{"formula": "gold tin silicide Au3Sn2Si", "sg": "#15", "xc": "r2SCAN", "average atomic basin volume of gold from Bader analysis [Å³]": 26.2, "average atomic basin volume of tin from Bader analysis [Å³]": 22.2, "average atomic basin volume of silicon from Bader analysis [Å³]": 14.0}
{"formula": "ScIBr2", "sg": "#12", "xc": "r2SCAN+rVV10", "m*_DOS,h [m₀]": 1.6, "NV (300 K) [cm^-3]": 4.9e+19, "valence-band separation Ev1 − Ev2 [eV]": 0.03}
{"formula": "bismuth indium oxide BiInO2", "sg": "#194", "xc": "r2SCAN", "ρ × λ (worst axis) [×10⁻¹⁶ Ω m²]": 71.2}
{"formula": "strontium gallium silicide Sr2GaSi", "sg": "#11", "xc": "r2SCAN", "spectral position of the reflectivity minimum [nm]": 520, "reflectivity at the dip [%]": 39}
{"formula": "thallium palladium protactinium selenide TlPdPaSe3", "sg": "#63", "xc": "r2SCAN+rVV10", "V/N [A^3/atom]": 25.2}
{"formula": "C18H16N2O2", "sg": "#2", "xc": "r2SCAN+rVV10", "hole effective mass at 8° from [10−1] [m₀]": 9.4, "hole effective mass at 23° from [1−11] [m₀]": 37, "hole effective mass at 17° from [111] [m₀]": 50}
{"formula": "intermetallic Sr4AlSn8", "sg": "#25", "xc": "r2SCAN", "density of electronic states at εF [per eV per atom]": 0.47}
{"formula": "C8H12MnN2O4S", "sg": "Pmc21", "xc": "r2SCAN+rVV10", "nitrogen electric field gradient (Vzz) [×10²¹ V/m²]": -7.25, "N quadrupolar asymmetry parameter ηQ": 0.32, "N quadrupolar coupling magnitude [MHz]": 3.58, "N NQR frequency ν_NQR (highest line) [MHz]": 2.98, "manganese electric field gradient (Vzz) [×10²¹ V/m²]": 2.44, "Mn quadrupolar asymmetry parameter ηQ": 0.81}
{"formula": "intermetallic CeCd3", "sg": "#225", "xc": "r2SCAN", "real part ε1 of the complex permittivity for 633 nm light": -3.3, "ε2 at 633 nm": 19}
{"formula": "cesium rubidium zinc antimonide CsRbZn2Sb2", "sg": "#164", "xc": "r2SCAN+rVV10", "distance between the nearest zinc and antimony atoms [Å]": 2.62, "distance between the nearest rubidium and zinc atoms [Å]": 3.81, "distance between the nearest cesium and antimony atoms [Å]": 3.98}
{"formula": "yttrium ruthenium silicide Y2Ru3Si5", "sg": "#72", "xc": "r2SCAN", "interband ε2 averaged over 800–2500 nm": 24}
{"formula": "sodium barium protactinium sulfide Na2Ba3PaS6", "sg": "#12", "xc": "r2SCAN+rVV10 shifted to the HSE06 gap", "index of refraction at 589 nm along a principal axis tilted 3° from a": 2.17, "index of refraction along b at a wavelength of 589 nm": 2.19, "refractive index at 589 nm nearly normal to the ab plane": 2.23}
{"formula": "thallium barium neptunium oxide Tl2BaNp3O12", "sg": "#166", "xc": "r2SCAN", "E_form [eV atom⁻¹]": -2.55}
{"formula": "Mg2PO4Cl", "sg": "#33", "xc": "r2SCAN", "P 3p electron count per atom (filled states)": 1.0, "mean energy of the filled phosphorus 3p states measured from the valence band edge [eV]": -5.07, "O 2p electron count per atom (filled states)": 5.2, "mean energy of the filled oxygen 2p states measured from the valence band edge [eV]": -2.80, "Cl 3p electron count per atom (filled states)": 5.8, "mean energy of the filled chlorine 3p states measured from the valence band edge [eV]": -1.11}
{"formula": "lanthanum platinum germanide La3Pt8Ge3", "sg": "#12", "xc": "r2SCAN", "distance between the nearest platinum and germanium atoms [Å]": 2.45, "distance between the nearest lanthanum and platinum atoms [Å]": 2.93}
{"formula": "intermetallic Ba8PdAu2Zn", "sg": "#10", "xc": "r2SCAN", "modulus of the Zn atomic spin moment with SO coupling [Bohr magnetons]": 0.21}